Formula  Symmetry  Theory  Magnetic moment [Bohr magnetons per atom]
MnBr2  P-3m1  r²SCAN+U  0.0
Ga5CoYb  P4/mmm  r2SCAN meta-GGA  0.0
SnAlSrH  P3m1  r2SCAN meta-GGA  0.0
MnHg2MgTe4  I-42m  r²SCAN+rVV10  0.0
Zr2MgCaN4  I-4m2  r2SCAN meta-GGA  0.0
Mg4BaB5  P4/mmm  r2SCAN meta-GGA  0.0
Na5As2H  R3m  r2SCAN meta-GGA  0.0
MoCdMg2O6  R3  r2SCAN meta-GGA  0.0